{"formula": "SrPbZn2O2S2", "sg": "P3m1, no. 156", "xc": "DFT-HSE06", "theoretical E_gap [eV]": 3.3}
{"formula": "SnF4", "sg": "I4_1/a, no. 88", "xc": "DFT-HSE06", "theoretical E_gap [eV]": 5.7}